Simulation summary

* Ba3YAl2O8 (P2/c): r²SCAN shifted to the HSE06 gap long-wavelength refractive index 1.89, electronic contribution to the dielectric constant 3.59, n(589 nm) 2.03, Δn (long-wavelength limit) 0.243, optical anisotropy Δn (589 nm) 0.502, threshold energy for direct absorption of 1 per micrometer 2.48 eV
* tetragonal Mg30ZnCoO32 (P4/mmm, No. 123): r²SCAN+U shifted to the HSE06 gap long-wavelength refractive index 1.70, electronic contribution to the dielectric constant 2.90, n(589 nm) 1.72, Δn (long-wavelength limit) 0.004, optical anisotropy Δn (589 nm) 0.005, Abbe value 65
* rhombohedral Cs2RbMn3Cl9 (R-3m, No. 166): r²SCAN+U+rVV10 shifted to the HSE06 gap long-wavelength refractive index 1.74, electronic contribution to the dielectric constant 3.04, n(589 nm) 1.77, Δn (long-wavelength limit) 0.013, optical anisotropy Δn (589 nm) 0.014, Abbe value 42
* orthorhombic Sr2SiS4 (Ama2, No. 40): r²SCAN+rVV10 shifted to the HSE06 gap long-wavelength refractive index 2.12, electronic contribution to the dielectric constant 4.51, n(589 nm) 2.19, Δn (long-wavelength limit) 0.036, optical anisotropy Δn (589 nm) 0.039, Abbe value 23
* triclinic TaPCl10 (P-1, No. 2): r²SCAN+rVV10 shifted to the HSE06 gap long-wavelength refractive index 1.91, electronic contribution to the dielectric constant 3.65, n(589 nm) 1.97, Δn (long-wavelength limit) 0.016, optical anisotropy Δn (589 nm) 0.020, Abbe value 20
* trigonal Cs2LiAgF6 (P-3m1, No. 164): r²SCAN shifted to the HSE06 gap long-wavelength refractive index 1.64, electronic contribution to the dielectric constant 2.69, n(589 nm) 1.68, Δn (long-wavelength limit) 0.077, optical anisotropy Δn (589 nm) 0.094, Abbe value 18
* Ca2SeF2 (I4/mmm): r²SCAN shifted to the HSE06 gap long-wavelength refractive index 1.99, electronic contribution to the dielectric constant 3.97, n(589 nm) 2.06, Δn (long-wavelength limit) 0.137, optical anisotropy Δn (589 nm) 0.171, Abbe value 20
* Li3Sr2PaSe6 (C2/m): r²SCAN+rVV10 shifted to the HSE06 gap long-wavelength refractive index 2.33, electronic contribution to the dielectric constant 5.41, n(589 nm) 2.49, Δn (long-wavelength limit) 0.007, optical anisotropy Δn (589 nm) 0.015, threshold energy for direct absorption of 1 per micrometer 2.92 eV
* SrSe2 (C2/c): r²SCAN+rVV10 shifted to the HSE06 gap long-wavelength refractive index 2.77, electronic contribution to the dielectric constant 7.65, n(589 nm) 3.97, Δn (long-wavelength limit) 1.355, optical anisotropy Δn (589 nm) 3.401, threshold energy for direct absorption of 1 per micrometer 1.81 eV
* reidite (ZrSiO4) (I41/a): r²SCAN shifted to the HSE06 gap long-wavelength refractive index 1.97, electronic contribution to the dielectric constant 3.88, n(589 nm) 2.00, Δn (long-wavelength limit) 0.017, optical anisotropy Δn (589 nm) 0.019, Abbe value 51 [expt.: ZrSiO4 (phase not stated): electronic permittivity = 3.8 (from refractive index squared); ZrSiO4 (zircon, I41/amd): refractive index = 1.925 (at 589 nm), size of the birefringence = 0.055 (single crystal, visible)]
* SrCuAlSe3 (P21/m): r²SCAN shifted to the HSE06 gap long-wavelength refractive index 2.61, electronic contribution to the dielectric constant 6.82, n(589 nm) 2.77, Δn (long-wavelength limit) 0.134, optical anisotropy Δn (589 nm) 0.265, threshold energy for direct absorption of 1 per micrometer 1.81 eV
* monoclinic SnHSe2 (Pm, No. 6): r²SCAN+rVV10 shifted to the HSE06 gap long-wavelength refractive index 2.93, electronic contribution to the dielectric constant 8.59, n(589 nm) 2.78, Δn (long-wavelength limit) 0.373, optical anisotropy Δn (589 nm) 0.355, threshold energy for direct absorption of 1 per micrometer 0.94 eV
* orthorhombic BaSrMgSb2 (Cmc21, No. 36): r²SCAN+rVV10 shifted to the HSE06 gap long-wavelength refractive index 2.97, electronic contribution to the dielectric constant 8.80, n(589 nm) 3.86, Δn (long-wavelength limit) 0.060, optical anisotropy Δn (589 nm) 0.406, threshold energy for direct absorption of 1 per micrometer 1.59 eV
* FrI2F (P4/mmm): r²SCAN shifted to the HSE06 gap + SOC long-wavelength refractive index 2.01, electronic contribution to the dielectric constant 4.04, n(589 nm) 2.16, Δn (long-wavelength limit) 0.811, optical anisotropy Δn (589 nm) 1.105, threshold energy for direct absorption of 1 per micrometer 2.51 eV
* orthorhombic K2PdBr2Cl2 (Pmm2, No. 25): r²SCAN+rVV10 shifted to the HSE06 gap long-wavelength refractive index 1.79, electronic contribution to the dielectric constant 3.20, n(589 nm) 1.84, Δn (long-wavelength limit) 0.242, optical anisotropy Δn (589 nm) 0.292, threshold energy for direct absorption of 1 per micrometer 3.58 eV
* monoclinic V2O3F (C2, No. 5): r²SCAN+U shifted to the HSE06 gap long-wavelength refractive index 2.49, electronic contribution to the dielectric constant 6.19, n(589 nm) 3.26, Δn (long-wavelength limit) 0.233, optical anisotropy Δn (589 nm) 0.459, threshold energy for direct absorption of 1 per micrometer 2.06 eV
* monoclinic Cs3TlCe2Se6 (C2/m, No. 12): r²SCAN+rVV10 shifted to the HSE06 gap long-wavelength refractive index 2.54, electronic contribution to the dielectric constant 6.48, n(589 nm) 3.03, Δn (long-wavelength limit) 0.290, optical anisotropy Δn (589 nm) 0.348, threshold energy for direct absorption of 1 per micrometer 1.39 eV
* tetragonal CaMg30NbO32 (P4/mmm, No. 123): r²SCAN shifted to the HSE06 gap long-wavelength refractive index 1.75, electronic contribution to the dielectric constant 3.05, n(589 nm) 1.77, Δn (long-wavelength limit) 0.025, optical anisotropy Δn (589 nm) 0.034, threshold energy for direct absorption of 1 per micrometer 3.10 eV
* tetragonal Cs2CrCl5 (P4/mmm, No. 123): r²SCAN+U+rVV10 shifted to the HSE06 gap long-wavelength refractive index 1.72, electronic contribution to the dielectric constant 2.97, n(589 nm) 1.77, Δn (long-wavelength limit) 0.007, optical anisotropy Δn (589 nm) 0.019, Abbe value 21
* CdZn3Te4 (P-43m): r²SCAN+rVV10 shifted to the HSE06 gap long-wavelength refractive index 2.72, electronic contribution to the dielectric constant 7.39, n(589 nm) 3.09, threshold energy for direct absorption of 1 per micrometer 2.08 eV, computed absorption edge offset above Eg 0.03 eV, threshold energy for direct absorption of 10 per micrometer 3.17 eV
* monoclinic trichlorobiphenyl (C12H7Cl3) (Cc, No. 9): r²SCAN+rVV10 shifted to the HSE06 gap long-wavelength refractive index 1.87, electronic contribution to the dielectric constant 3.49, n(589 nm) 1.93, Δn (long-wavelength limit) 0.355, optical anisotropy Δn (589 nm) 0.407, Abbe value 19
* trigonal Fr3V3O8 (P-3m1, No. 164): r²SCAN+U shifted to the HSE06 gap long-wavelength refractive index 2.01, electronic contribution to the dielectric constant 4.04, n(589 nm) 2.08, Δn (long-wavelength limit) 0.057, optical anisotropy Δn (589 nm) 0.081, threshold energy for direct absorption of 1 per micrometer 3.43 eV
* monoclinic Cu2Ge3Te4 (C2/m, No. 12): r²SCAN+rVV10 shifted to the HSE06 gap long-wavelength refractive index 5.87, electronic contribution to the dielectric constant 34.5, n(589 nm) 4.77, Δn (long-wavelength limit) 1.932, optical anisotropy Δn (589 nm) 1.585, threshold energy for direct absorption of 1 per micrometer 0.97 eV
* orthorhombic CuNiF4 (Cmmm, No. 65): r²SCAN+U shifted to the HSE06 gap long-wavelength refractive index 1.56, electronic contribution to the dielectric constant 2.42, n(589 nm) 1.57, Δn (long-wavelength limit) 0.030, optical anisotropy Δn (589 nm) 0.033, Abbe value 45